## Ba3Y2Mn4O11 [I4/mmm]
DFT (r2SCAN) results
ρ_calc: 6.00 g/cc
energy above the convex hull of competing phases: 2 meV/atom
E_coh: 5.75 eV atom⁻¹
DOS at the Fermi level: 0.08 per eV per atom